Computed values

r²SCAN+rVV10 run on LaFeB in P4/nmm, No. 129 finished: ε1 at 633 nm = -2.7, ε2 at 633 nm = 17
r²SCAN+rVV10 run on LiTl3Th2Te6 in C2/m, No. 12 finished: Te 5s electron count per atom (filled states) = 1.7, occupied Te 5s band centre relative to the VBM = -10.60 eV, Te 5p electron count per atom (filled states) = 4.5, occupied Te 5p band centre relative to the VBM = -2.11 eV
r2SCAN run on Sc3IrIn2Al3 in P-62m, No. 189 finished: density of states at the Fermi level with spin-orbit coupling = 0.30 per eV per atom
r2SCAN run on Pd2InSn in Imma, No. 74 finished: ωp = 5.25 eV, Fermi-surface rms average of vF = 8.19 ×10⁵ m/s, ρλ = 15.8 ×10⁻¹⁶ Ω m², ħω_p,min = 5.18 eV, ωp,max = 5.32 eV, product of resistivity and electron mean free path along the most favourable axis = 14.9 ×10⁻¹⁶ Ω m²
r2SCAN run on TiSnSe2 in P63/mmc, No. 194 finished: ωp = 4.04 eV, Fermi-surface rms average of vF = 5.92 ×10⁵ m/s, ρλ = 22.3 ×10⁻¹⁶ Ω m², ħω_p,min = 2.06 eV, ωp,max = 4.72 eV, product of resistivity and electron mean free path along the most favourable axis = 16.7 ×10⁻¹⁶ Ω m²
r2SCAN run on Sr2CaAg3Sn4 in P-4m2, No. 115 finished: ε″ (interband, 0.5 eV) = 30, ε″ (interband, 0.75 eV) = 25, ε″ (interband, 1 eV) = 24, ε″ (interband, 1.25 eV) = 14, ε″ (interband, 1.5 eV) = 14, ε″ (interband, 2 eV) = 16
r2SCAN run on VNiGa2 in P4/mmm, No. 123 finished: electric field gradient Vzz at V = 1.59 ×10²¹ V/m², asymmetry parameter η of the V EFG tensor = 0.00, size of the V NMR quadrupolar coupling CQ = 2.00 MHz, highest NQR transition frequency for V = 0.428 MHz, electric field gradient Vzz at Ni = 4.17 ×10²¹ V/m², asymmetry parameter η of the Ni EFG tensor = 0.00
r2SCAN run on ordered Ta0.5Nb0.5ON in C2/m, No. 12 finished: binding energy per atom relative to free atoms (SOC included) = 6.90 eV per atom
r2SCAN run on Mn4AuGaC2 in P-6m2, No. 187 finished: Mn 3d PDOS at EF (states/eV/Mn atom) = 0.22, Au 5d PDOS at EF (states/eV/Au atom) = 0.023, Ga 4s PDOS at EF (states/eV/Ga atom) = 0.005, Ga 4p PDOS at EF (states/eV/Ga atom) = 0.041, C 2p PDOS at EF (states/eV/C atom) = 0.049
r²SCAN+rVV10 run on LiDyTe2 in P-3m1 finished: electric field gradient Vzz at Li = 0.00 ×10²¹ V/m², electric field gradient Vzz at Te = 1.52 ×10²¹ V/m², asymmetry parameter η of the Te EFG tensor = 0.00
r2SCAN run on Ti4Mo2C3P3 in C2/c, No. 15 finished: mean Bader effective charge QB of Ti = 1.62 e, mean Bader effective charge QB of Mo = 1.19 e, mean Bader effective charge QB of C = -1.77 e, mean Bader effective charge QB of P = -1.19 e
r2SCAN run on Ta6FeGa2 in P-62m finished: Fe local moment = 0.64 μB
r2SCAN run on Sr2CaPd9 in R-3m, No. 166 finished: single-crystal elastic constant C11 = 161 GPa, single-crystal elastic constant C12 = 84.5 GPa, single-crystal elastic constant C13 = 75.8 GPa, single-crystal elastic constant C33 = 169 GPa, single-crystal elastic constant C44 = 34.1 GPa, single-crystal elastic constant C14 = 5.4 GPa
r2SCAN run on Y5Ag in C2/m finished: Y–Ag nearest-neighbor distance = 3.06 Å, Y–Y nearest-neighbor distance = 3.39 Å
r2SCAN run on Ti2Mn3Si in P63/mmc finished: logarithmic volume derivative of the magnetic moment = 3.10, bulk modulus = 107 GPa
r2SCAN run on TaRh3Ga2 in P4/mmm, No. 123 finished: Ga 4p electron count per atom (filled states) = 2.1, occupied Ga 4p band center relative to the Fermi level = -4.58 eV
r2SCAN run on Fe3Pt13 in Amm2, No. 38 finished: saturation magnetization = 0.74 T, spin polarization at the Fermi level = -31 %
r2SCAN run on LiCeZrS4 in Imma finished: Li–S nearest-neighbor distance = 2.46 Å, Zr–S nearest-neighbor distance = 2.56 Å, Ce–S nearest-neighbor distance = 2.81 Å
r2SCAN run on Ca2ScF7 in P21/c, No. 14 finished: calculated VBM–CBM gap = 7.2 eV
r2SCAN run on BaSr3Au in Pm-3m, No. 221 finished: color coordinate L* = 82, CIE a* = -5, colour coordinate b* = 10, C* value in CIELAB color space = 12
HSE06 run on K2PbNpS4 in P2/m finished: calculated VBM–CBM gap = 1.8 eV
r²SCAN+rVV10 run on Pb3Te2I2 in C2/m, No. 12 finished: me* = 0.30 m_e
r2SCAN run on Ti2V2Ni in I4/mmm, No. 139 finished: ε1 at 633 nm = -4.5, ε2 at 633 nm = 24
r2SCAN run on ZrPd2Cd in Fm-3m, No. 225 finished: mean Bader effective charge QB of Zr = 1.74 e, mean Bader effective charge QB of Pd = -0.95 e, mean Bader effective charge QB of Cd = 0.15 e
r2SCAN run on RbZn3F9 in P6/mmm finished: Rb 4p electron count per atom (filled states) = 6.0, occupied Rb 4p band center relative to the Fermi level = -7.54 eV, Zn 3d electron count per atom (filled states) = 9.7, occupied Zn 3d band center relative to the Fermi level = -4.22 eV, F 2p electron count per atom (filled states) = 5.7, occupied F 2p band center relative to the Fermi level = -2.16 eV
r2SCAN run on Ta4Nb4Rh in I4/mmm, No. 139 finished: calculated VBM–CBM gap = 0.0 eV
HSE06 run on perovskite LiNiH3 finished: calculated VBM–CBM gap = 0.0 eV
r2SCAN run on CaYMg2Au4 in R-3m, No. 166 finished: Mg–Au nearest-neighbor distance = 2.95 Å, Y–Au nearest-neighbor distance = 2.95 Å, Ca–Au nearest-neighbor distance = 3.00 Å
r2SCAN run on Y2RuRhGa in Imm2, No. 44 finished: N(EF) = 0.53 per eV per atom
r²SCAN+rVV10 run on Ba3SbBO3 in P63/mmc, No. 194 finished: mean Bader effective charge QB of Ba = 1.45 e, mean Bader effective charge QB of Sb = -1.93 e, mean Bader effective charge QB of B = 2.39 e, mean Bader effective charge QB of O = -1.61 e
r²SCAN+rVV10 shifted to the HSE06 gap run on C13H19NO3 in P-1, No. 2 finished: refractive index n (λ → ∞) = 1.74, high-frequency dielectric constant = 3.02, 589 nm refractive index = 1.78, Δn (long-wavelength limit) = 0.313, refractive-index anisotropy at 589 nm = 0.369, Abbe coefficient = 22
r²SCAN+rVV10 run on ordered RbZnAs0.5P0.5 in P-6m2, No. 187 finished: E_form = -0.6 eV per atom